DFT results

formula & symmetry & case & method & result \\
\hline
Ti$_4$PN$_2$S & P$\bar{6}$m2 & - & BEEF-vdW & formation energy -1.46 eV/atom \\
ordered Hg$_{0.4}$Zn$_{0.6}$Se$_{0.8}$Te$_{0.2}$ & R3m & at 8 gigapascals & r²SCANh & calculated smallest direct gap 0.823 eV \\